Simulation summary

Q: What does DFT-PBE give for orthorhombic CdSeO4 in Cmcm, orthorhombic (on the lattice of MgSeO4)?
A: The frequency of the lowest Γ-point optical mode (negative values denote imaginary frequencies) is -27.19 cm⁻¹.

Q: What does PET-OMat-S (machine-learned potential) give for In2PAs in P3m1 (-1.5% uniaxial strain along [0001], other dimensions held)?
A: The frequency of the lowest Γ-point optical mode (negative values denote imaginary frequencies) is 43.49 cm⁻¹.

Q: What does DFT-PBE give for rhombohedral Ga2SbF in R-3m, rhombohedral?
A: The frequency of the lowest Γ-point optical mode (negative values denote imaginary frequencies) is -88.84 cm⁻¹.

Task: estimate the RPBE result for Cs2HfCdBr6 in P-3m1.
Answer: frequency of the lowest Γ-point optical mode (negative values denote imaginary frequencies) -135.6 cm⁻¹

Task: estimate the PBE+D3(BJ) result for hexagonal ordered W0.5Mo0.5SSe in P-6m2, hexagonal (-1.5% biaxial strain in the (0001) plane).
Answer: frequency of the lowest Γ-point optical mode (negative values denote imaginary frequencies) 34.23 cm⁻¹

Q: What does SevenNet-l3i5 (machine-learned potential) give for MgZn3Se4 in P3m1?
A: The frequency of the lowest Γ-point optical mode (negative values denote imaginary frequencies) is 34.11 cm⁻¹.

Task: estimate the MACE-MPA-0+D3(BJ) (machine-learned potential) result for monoclinic Cs2PbSe3 in C2/m, monoclinic.
Answer: frequency of the lowest Γ-point optical mode (negative values denote imaginary frequencies) 24.77 cm⁻¹

Task: estimate the DFT (LDA) result for NaTl-type LiGa (on the lattice of LiAl).
Answer: frequency of the lowest Γ-point optical mode (negative values denote imaginary frequencies) 161.8 cm⁻¹

Task: estimate the Vashishta (force field) result for wurtzite SiC (-0.75% biaxial strain in the (0001) plane).
Answer: frequency of the lowest Γ-point optical mode (negative values denote imaginary frequencies) 259.9 cm⁻¹

Q: What does SevenNet-l3i5 (machine-learned potential) give for Sn2Si3Ge5 in R3m?
A: The frequency of the lowest Γ-point optical mode (negative values denote imaginary frequencies) is 30.73 cm⁻¹.

Task: estimate the DFT-PBEsol result for A-type La2O3 (+1.5% uniaxial strain along [1-100], other dimensions held).
Answer: frequency of the lowest Γ-point optical mode (negative values denote imaginary frequencies) 101.7 cm⁻¹

Task: estimate the PET-MAD-S 1.6+D3(BJ) (machine-learned potential) result for tetragonal AlBN2 in P-4m2, tetragonal.
Answer: frequency of the lowest Γ-point optical mode (negative values denote imaginary frequencies) 448.3 cm⁻¹

Q: What does DFT-PBEsol give for a nanosheet of InI3?
A: The frequency of the lowest Γ-point optical mode (negative values denote imaginary frequencies) is 38.17 cm⁻¹.

Q: What does PET-OMat-S (machine-learned potential) give for SnSi7 in P-43m (+1.5% uniaxial strain along [110])?
A: The frequency of the lowest Γ-point optical mode (negative values denote imaginary frequencies) is 98.72 cm⁻¹.

Task: estimate the PBEsol+D3(BJ) result for Cd2TeSe in P-4m2.
Answer: frequency of the lowest Γ-point optical mode (negative values denote imaginary frequencies) 33.81 cm⁻¹

Q: What does Tersoff (force field) give for SiGe in P-6m2 (-1.5% biaxial strain in the (10-10) plane)?
A: The frequency of the lowest Γ-point optical mode (negative values denote imaginary frequencies) is 122.4 cm⁻¹.

Task: estimate the DFT-PBEsol result for hexagonal ZnS.
Answer: frequency of the lowest Γ-point optical mode (negative values denote imaginary frequencies) 69.17 cm⁻¹

Task: estimate the rVV10 result for ScGe2SbTe5 in P3m1.
Answer: frequency of the lowest Γ-point optical mode (negative values denote imaginary frequencies) 11.26 cm⁻¹

Q: What does MACE-MPA-0 (machine-learned potential) give for tetragonal CaOsS3 in I4/mcm, tetragonal?
A: The frequency of the lowest Γ-point optical mode (negative values denote imaginary frequencies) is -120.7 cm⁻¹.

Task: estimate the DFT-PBEsol result for cubic Ag2O in Pn-3m.
Answer: frequency of the lowest Γ-point optical mode (negative values denote imaginary frequencies) 43.69 cm⁻¹

Task: estimate the DFT-PBEsol result for orthorhombic NbMoN2 in Pmm2, orthorhombic.
Answer: frequency of the lowest Γ-point optical mode (negative values denote imaginary frequencies) 202.8 cm⁻¹

Q: What does DFT-r2SCAN give for cubic CaMoO3 (on the lattice of SrMoO3)?
A: The frequency of the lowest Γ-point optical mode (negative values denote imaginary frequencies) is -71.45 cm⁻¹.

Q: What does MEAM (force field) give for hexagonal Ni3Pd in P63/mmc, hexagonal?
A: The frequency of the lowest Γ-point optical mode (negative values denote imaginary frequencies) is 114.8 cm⁻¹.

Q: What does DFT-PBEsol give for stannite Cu2HgSiTe4 in I-42m (-3.6% biaxial strain in the (001) plane)?
A: The frequency of the lowest Γ-point optical mode (negative values denote imaginary frequencies) is 33.76 cm⁻¹.